formula	space group	method	volume scaling exponent of the magnetic moment	K [GPa]
Mo1 Ta4 V1	P4/mmm, #123	r2SCAN	4.06	198
Ni3Rh2	Immm	r2SCAN	0.95	227
Ge1 Ir1 Mn3	P213, #198	r2SCAN	0.62	136
ordered Ba1.5Sr0.5Au	C2/m, #12	r2SCAN+rVV10	-2.69	13.2